Calculated properties

Formula & Symmetry & Functional & Result & measured \\
\hline
LiNbOsSi & F$\bar{4}$3m & PBE & theoretical density 9.44 g/cc; crystal binding energy relative to isolated atoms 5.87 eV per atom & - \\
Tl$_{2}$AgAsSe$_{4}$ & I$\bar{4}$2m & r²SCAN+rVV10 & cell volume per atom 26.7 Å³/atom & - \\
Rb$_{2}$NaAgF$_{6}$ & Fm$\bar{3}$m & r2SCAN & max. atomic moment 0.96 Bohr magnetons; μ_0M_s 0.00 T; magnetic energy difference ΔE = E$_{other}$ − E$_{FM}$ (lowest-energy other order) -6 meV per magnetic atom & - \\
Ca(ClO$_{4}$)$_{2}$·4H$_{2}$O & P$\bar{1}$ & an optimally tuned hybrid (PBE-based) & computed E$_{g}$^dir − E$_{g}$ (optimally tuned hybrid) 0.01 eV; tuned short-range Fock exchange fraction α 45.8 %; quadratic spread of the Wannier function used to tune the functional 2.64 Å² & - \\
corrugated-layer LiFeO$_{2}$ & - & r2SCAN & max. atomic moment 3.75 Bohr magnetons; μ_0M_s 0.00 T; magnetic energy difference ΔE = E$_{other}$ − E$_{FM}$ (lowest-energy other order) -165 meV per magnetic atom & LiFeO2 (tetragonal, I41/amd): ordered moment = 4.5 μB (for Fe, 77 K) \\
ThFe2Ge2 & I4/mmm & r2SCAN & cell volume per atom 17.6 Å³/atom & - \\
TaReN & P4/nmm & r2SCAN & shear modulus G 185 GPa; Young's modulus 473 GPa & - \\
PbAu$_{2}$F$_{8}$ & I422 & HSE06 & net magnetization 0.00 μB per atom & - \\
Na$_{2}$Ti$_{2}$TeO$_{8}$ & C2/m & r²SCAN+rVV10 & computed minimum direct band gap 3.35 eV & - \\
KRhP & P4/nmm & r2SCAN & computed band gap 0.00 eV & - \\
RbNaPb$_{2}$S$_{3}$ & Cc & r²SCAN+rVV10 & shear modulus G 7.6 GPa; Young's modulus 19.5 GPa & - \\
LiMnTe$_{2}$ & I4$_{1}$/amd & r2SCAN & cell volume per atom 24.4 Å³/atom & - \\